crystal; space group; system; method; remark; absolute Seebeck coefficient S(T = 600 K) at doping level N = 1e+18 cm⁻³ [uV/K]; absolute Seebeck coefficient S(T = 600 K) at doping level N = 1e+19 cm⁻³ [uV/K]; absolute Seebeck coefficient S(T = 600 K) at doping level N = 1e+20 cm⁻³ [uV/K]; absolute Seebeck coefficient S(T = 600 K) at doping level N = 1e+21 cm⁻³ [uV/K]
thorium nitride fluoride; R-3m; hole carriers; r²SCAN + spin-orbit coupling; -; 703; 505; 307; 113
MgAg2CaF6; P21/c; hole carriers; r²SCAN + spin-orbit coupling; The holes are so heavy that they may hop rather than move in bands, which the calculation assumes; 886; 688; 490; 292